DFT results

We ran r²SCAN on C_Si-C_O in quartz (SiO2) (P3_221) (charge +2, C1 symmetry, atom: the other of the defect's two C, with 1 O, 1 C and 1 Si as neighbours) and found that its single-atom (Einstein) wavenumber (stiffest axis, with all other atoms held) is 1215 cm-1, its single-atom (Einstein) wavenumber (middle axis, with all other atoms held) is 848 cm-1 and its single-atom (Einstein) wavenumber (softest axis, with all other atoms held) is 598 cm-1.
When an H atom (neighbours In at 1.93 Å (which has 5 O), In at 2.00 Å (5 O); nearest O at 2.54 and 2.59 Å) at an O vacancy holding one H (charge 0; as H on metal; the missing O was bonded to 3 In and 1 Zn; nearest metals In at 2.0 Å, In at 2.1 Å, Zn at 2.4 Å, Zn at 3.2 Å and Zn at 3.2 Å) in non-crystalline In–Ga–Zn oxide with [In]:[Ga]:[Zn] = 2:1:3 is calculated with HSE06 on r2SCAN geometries (remark: a learned potential made the glass; it may ionize in a larger cell; this form is never the stable one in HSE06), the net s spin on the atom (in its PAW sphere) is 0.003 electrons.
We ran LC-ωPBE-D3(BJ)/SMD//B3LYP-D4 on Si-N bond scission by aqueous HF in Si(NH2)2F-NH2 (a model cluster for Si3N4) (3 further explicit waters, etchant at 1 mol/L, associative path) (remark: this method missed its lab check) and found that its Gibbs energy of the reactant complex relative to the separated reactants (25 °C) is 10.0 kJ/mol, its Gibbs energy of the first transition state relative to the separated reactants (Si-F forms, 25 °C) is 19.1 kJ/mol, its Gibbs energy of the first intermediate relative to the separated reactants (adduct, 25 °C) is -43.9 kJ/mol, its Gibbs energy of the second intermediate relative to the separated reactants (adduct, 25 °C) is -44.8 kJ/mol, its Gibbs energy of the second transition state relative to the separated reactants (Si-N breaks, 25 °C) is -13.0 kJ/mol and its Gibbs energy of the product complex relative to the separated reactants (25 °C) is -126.8 kJ/mol.
When InGaZnO4 in the R3m structure with 25% Ti occupancy of the Zn positions (dopant density 3.1×10²¹ cm⁻³) (crystal with Ga and Zn in separate layers, periodic array of neutral dopants, at the undoped r2SCAN lattice, no spin-orbit coupling) is calculated with r²SCAN (remark: not checked against measurements; one dopant per cell can't show mixed charge states; dopant states pin the Fermi level, so the carrier count is an estimate), the number of free electrons per dopant is 0.85.